First-principles data

r2SCAN+rVV10 run on hydroxylated α-Al2O3(0001), with 15.3 bridging OH per nm², reaction O-H* + BEt3 → O-BEt2* + C2H6 (first ligand exchange), 1.37 nm² cell (remark: other bonds change too; charges from the smooth valence density) finished: Bader partial charge q of the H reaction center in the transition state = 0.55 e, Bader partial charge q of the B reaction center in the transition state = 1.97 e, Bader partial charge q of the C reaction center in the transition state = -0.46 e
r2SCAN+rVV10 run on hydroxylated wz-ZnO(10-10) surface bearing 3.0 terminal and 3.0 bridging OH plus 3.0 H2O per nm², reaction O-H* + AlMe3 → O-AlMe2* + CH4 (first ligand exchange), 1.34 nm² cell finished: Bader charge of reacting H (TS) = 0.42 e, Bader charge of reacting Al (TS) = 2.44 e, Bader charge of reacting C (TS) = -0.62 e
r2SCAN+rVV10 run on hydroxylated β-Ga2O3 substrate, (010) face, OH site density 5.8 nm^-2 (terminal) and 5.8 nm^-2 (bridging), reaction O-H* + GaMe2(OiPr) → O-GaMe(OiPr)* + CH4 (first ligand exchange), 1.37 nm² cell (remark: other bonds change too) finished: Bader charge of reacting H (TS) = 0.47 e, Bader charge of reacting Ga (TS) = 1.65 e, Bader charge of reacting C (TS) = -0.51 e